Computed values

PtHfSr2O6 [C2/m] by SevenNet-l3i5 (machine-learned potential) -> ΔH_f -2.46 eV atom⁻¹
AlGaBaTe4 [P4/nbm] by MS1 -> ΔH_f -0.93 eV atom⁻¹
ZnGeO3 [Amm2] by MACE-MPA-0+D3(BJ) (machine-learned potential) -> ΔH_f -1.70 eV atom⁻¹
CdCo3N [Pm-3m] by DFT (LDA) (remark: doubtful: it includes the strain energy of another functional's geometry) -> ΔH_f -0.12 eV atom⁻¹
Ga2S2Se [Cc] by r²SCAN+SOC -> ΔH_f -0.79 eV atom⁻¹
MoYN3 [Cmcm] by r²SCAN+SOC -> ΔH_f -1.11 eV atom⁻¹
SnAu2MgSe3Te [Cm] by PET-OMat-S (machine-learned potential) -> ΔH_f -0.35 eV atom⁻¹
TiAgLiMgSe4 [I-4] by DFT-r2SCAN -> ΔH_f -1.10 eV atom⁻¹